the reaction Ru(cymene)(chd)* + O* → Ru(cyclo[C(CH(CH2)(CH3))CHCHC(CH3)CHCH])(chd)* + OH* on Ru(10-15), chd: 1,3-cyclohexadiene, cymene: p-cymene
functional: harmonic transition-state theory on rev-vdW-DF2
remark: this method missed its lab check on barriers; close to its periodic image, so may depend on the cell's size; the barrier may be far too high, as the path may not begin at the reactant's lowest pose
log10 of the forward rate constant in site⁻¹ s⁻¹ at 200 °C and unit coverages: -6.7
log10 of the forward rate constant in site⁻¹ s⁻¹ at 300 °C and unit coverages: -3.3
log10 of the forward rate constant in site⁻¹ s⁻¹ at 400 °C and unit coverages: -0.9
base-10 logarithm of the per-site reverse rate constant in s⁻¹ at 300 °C and unit coverages: 0.9

reaction Ta((CH3)3CNH)(NH2)* + H* → Ta(NH2)* + (CH3)3CNH2* on N-terminated ε-TaN(10-11)
functional: harmonic transition-state theory on optB88-vdW//rev-vdW-DF2
remark: the same calculation in rev-vdW-DF2 missed its lab check on barriers
log10 of the forward rate constant in site⁻¹ s⁻¹ at 200 °C and unit coverages: -9.6
log10 of the forward rate constant in site⁻¹ s⁻¹ at 300 °C and unit coverages: -5.5
log10 of the forward rate constant in site⁻¹ s⁻¹ at 400 °C and unit coverages: -2.6
base-10 logarithm of the per-site reverse rate constant in s⁻¹ at 300 °C and unit coverages: 5.4

the reaction MoO(NH)(OH)Cl2* → Mo(NH)(OH)Cl2* + O* on Mo/N-terminated β-Mo2N(001)
functional: harmonic transition-state theory on r²SCAN+rVV10//rev-vdW-DF2
remark: the same calculation in rev-vdW-DF2 missed its lab check on barriers
base-10 logarithm of the forward reaction rate constant in s⁻¹ at 200 °C: -2.3
base-10 logarithm of the forward reaction rate constant in s⁻¹ at 300 °C: 0.4
base-10 logarithm of the forward reaction rate constant in s⁻¹ at 400 °C: 2.3

the reaction BH2Cl* → BHCl* + H* on Cu(111)
functional: harmonic transition-state theory on rev-vdW-DF2
remark: this method missed its lab check on barriers
base-10 logarithm of the forward reaction rate constant in s⁻¹ at 200 °C: 8.2
base-10 logarithm of the forward reaction rate constant in s⁻¹ at 300 °C: 9.1
base-10 logarithm of the forward reaction rate constant in s⁻¹ at 400 °C: 9.7
base-10 logarithm of the per-site reverse rate constant in s⁻¹ at 300 °C and unit coverages: 11.0
log10 of the reactive sticking probability at 300 °C: 0.0